Computed values

formula	space group	case	functional	density of states N(E) averaged over approximately EF ± 0.2 eV [states/eV per atom]
HfTa2C2Si	P-3m1	pressure: 5 GPa	LAK	0.529
Co2NiSi3	P-3m1	-	LDA (VWN)	0.474